Q: What does scalar-relativistic r2SCAN give for an isolated pair of neutral Cr and Co atoms (lowest electronic state found, the interaction energy over the bare nuclei's repulsion) (remark: not checked against measurements)?
A: The screening function (0.2 Å apart) is 0.253, the screening function (0.25 Å apart) is 0.191, the screening function (0.3 Å apart) is 0.147, the screening function (0.35 Å apart) is 0.116, the screening function (0.4 Å apart) is 0.0942 and the screening function (0.45 Å apart) is 0.0757.

Q: What does scalar-relativistic r2SCAN give for an isolated pair of neutral O and Nb atoms (lowest electronic state found, the interaction energy over the bare nuclei's repulsion) (remark: not checked against measurements)?
A: The screening function (0.15 Å apart) is 0.342, the screening function (0.2 Å apart) is 0.268, the screening function (0.25 Å apart) is 0.212, the screening function (0.3 Å apart) is 0.167, the screening function (0.35 Å apart) is 0.132 and the screening function (0.4 Å apart) is 0.106.

Q: What does scalar-relativistic r2SCAN give for an isolated pair of neutral Pd and Ta atoms (lowest electronic state found, the interaction energy over the bare nuclei's repulsion) (remark: not checked against measurements)?
A: The screening function (0.4 Å apart) is 0.0626, the screening function (0.45 Å apart) is 0.0488, the screening function (0.5 Å apart) is 0.0381, the screening function (0.6 Å apart) is 0.0245, the screening function (0.7 Å apart) is 0.0162 and the screening function (0.8 Å apart) is 0.0108.

Task: estimate the scalar-relativistic r2SCAN result for the isolated neutral He–Xe diatomic system (lowest electronic state found, the interaction energy over the bare nuclei's repulsion) (remark: this method missed its lab check on noble gases' repulsion below 80 eV).
Answer: screening function (1.4 Å apart) 0.00913, screening function (1.5 Å apart) 0.00735, screening function (1.6 Å apart) 0.00586, screening function (1.8 Å apart) 0.00363, screening function (2 Å apart) 0.00216 and screening function (2.2 Å apart) 0.00125

Task: estimate the scalar-relativistic r2SCAN result for the isolated neutral Sb–Te diatomic system (lowest electronic state found, the interaction energy over the bare nuclei's repulsion) (remark: not checked against measurements).
Answer: screening function (0.8 Å apart) 0.0160, screening function (0.9 Å apart) 0.0115, screening function (1 Å apart) 0.00811, screening function (1.1 Å apart) 0.00574, screening function (1.2 Å apart) 0.00410 and screening function (1.3 Å apart) 0.00296

Q: What does scalar-relativistic r2SCAN give for the isolated neutral B–W diatomic system (lowest electronic state found, the interaction energy over the bare nuclei's repulsion) (remark: not checked against measurements; lacks spin-orbit coupling, which matters here)?
A: The screening function (0.7 Å apart) is 0.0247, the screening function (0.8 Å apart) is 0.0166, the screening function (0.9 Å apart) is 0.0111, the screening function (1 Å apart) is 0.00732, the screening function (1.1 Å apart) is 0.00473 and the screening function (1.2 Å apart) is 0.00295.

Task: estimate the scalar-relativistic r2SCAN result for the isolated neutral Mg–Mo diatomic system (lowest electronic state found, the interaction energy over the bare nuclei's repulsion) (remark: not checked against measurements).
Answer: screening function (0.5 Å apart) 0.0694, screening function (0.6 Å apart) 0.0462, screening function (0.7 Å apart) 0.0323, screening function (0.8 Å apart) 0.0238, screening function (0.9 Å apart) 0.0179 and screening function (1 Å apart) 0.0134

Task: estimate the scalar-relativistic r2SCAN result for the isolated neutral Mg–Al diatomic system (lowest electronic state found, the interaction energy over the bare nuclei's repulsion) (remark: not checked against measurements).
Answer: screening function (0.1 Å apart) 0.516, screening function (0.125 Å apart) 0.453, screening function (0.15 Å apart) 0.402, screening function (0.2 Å apart) 0.319, screening function (0.25 Å apart) 0.252 and screening function (0.3 Å apart) 0.200

Q: What does scalar-relativistic r2SCAN give for the isolated neutral Co–Ba diatomic system (lowest electronic state found, the interaction energy over the bare nuclei's repulsion) (remark: not checked against measurements)?
A: The screening function (0.7 Å apart) is 0.0220, the screening function (0.8 Å apart) is 0.0149 and the screening function (0.9 Å apart) is 0.00994.

Q: What does scalar-relativistic r2SCAN give for an isolated system of two neutral phosphorus atoms (lowest electronic state found, the interaction energy over the bare nuclei's repulsion) (remark: not checked against measurements)?
A: The screening function (0.9 Å apart) is 0.0255, the screening function (1 Å apart) is 0.0190, the screening function (1.1 Å apart) is 0.0135, the screening function (1.2 Å apart) is 0.00888, the screening function (1.3 Å apart) is 0.00512 and the screening function (1.4 Å apart) is 0.00227.

Task: estimate the scalar-relativistic r2SCAN result for the isolated neutral S–Sr diatomic system (lowest electronic state found, the interaction energy over the bare nuclei's repulsion) (remark: not checked against measurements).
Answer: screening function (0.5 Å apart) 0.0681, screening function (0.6 Å apart) 0.0463, screening function (0.7 Å apart) 0.0336, screening function (0.8 Å apart) 0.0252, screening function (0.9 Å apart) 0.0190 and screening function (1 Å apart) 0.0140

Task: estimate the scalar-relativistic r2SCAN result for the isolated neutral Cr–Rh diatomic system (lowest electronic state found, the interaction energy over the bare nuclei's repulsion) (remark: not checked against measurements).
Answer: screening function (2 Å apart) -0.000208

Task: estimate the scalar-relativistic r2SCAN result for the isolated neutral Si–As diatomic system (lowest electronic state found, the interaction energy over the bare nuclei's repulsion) (remark: not checked against measurements).
Answer: screening function (1.8 Å apart) -0.000560 and screening function (2 Å apart) -0.000976

Q: What does scalar-relativistic r2SCAN give for the isolated neutral Co–As diatomic system (lowest electronic state found, the interaction energy over the bare nuclei's repulsion) (remark: not checked against measurements; r2SCAN's free Co atom has a configuration that isn't the lowest in CCSD(T))?
A: The screening function (0.9 Å apart) is 0.0115, the screening function (1 Å apart) is 0.00758, the screening function (1.1 Å apart) is 0.00503, the screening function (1.2 Å apart) is 0.00332, the screening function (1.3 Å apart) is 0.00213 and the screening function (1.4 Å apart) is 0.00130.

Task: estimate the scalar-relativistic r2SCAN result for an isolated pair of neutral Ru and Ir atoms (lowest electronic state found, the interaction energy over the bare nuclei's repulsion) (remark: not checked against measurements; lacks spin-orbit coupling, which matters here).
Answer: screening function (1.1 Å apart) 0.00324, screening function (1.2 Å apart) 0.00210, screening function (1.3 Å apart) 0.00132, screening function (1.4 Å apart) 0.000798, screening function (1.5 Å apart) 0.000449 and screening function (1.6 Å apart) 0.000221

Q: What does scalar-relativistic r2SCAN give for the isolated neutral Cd–Xe diatomic system (lowest electronic state found, the interaction energy over the bare nuclei's repulsion) (remark: not checked against measurements)?
A: The screening function (0.35 Å apart) is 0.0887, the screening function (0.4 Å apart) is 0.0707, the screening function (0.45 Å apart) is 0.0577, the screening function (0.5 Å apart) is 0.0475, the screening function (0.6 Å apart) is 0.0323 and the screening function (0.7 Å apart) is 0.0221.